DFT results

* hexagonal TaMo<sub>2</sub>TiSe<sub>8</sub> [P-6m2, hexagonal]: r2SCAN+rVV10 density of electronic states g(E) within roughly 0.4 eV on either side of the Fermi level 0.303 states/eV per atom